Task: estimate the LAK on r²SCAN geometries result for an In atom (with a share of the trapped electrons; neighbours O at 2.15, 2.17 and 2.18 Å; nearest metal Zn at 2.67 Å; 4.34 Å from the defect) at interstitial H (charge -1; as a hydroxyl; nearest metals In at 2.6 Å, In at 2.7 Å, In at 2.7 Å, Zn at 2.8 Å and Ga at 2.9 Å) in amorphous In-Ga-Zn oxide (In:Ga:Zn = 5:1:6) (remark: such values missed their lab check, which had only other elements; a learned potential made the glass; metals trap two of the electrons, and in HSE06 such forms are almost never as stable as charge +1; includes a lasting rearrangement of the glass).
Answer: quadrupole coupling C_Q of ¹¹⁵In 374 MHz and field-gradient asymmetry η 0.86